CoAuCu [P3m1], at 10 GPa by DFT (PBEsol) → volume 13 Å³ per atom
RuTiW2O8 [P2/m, #10] by DFT (PBE) → volume 11 Å³ per atom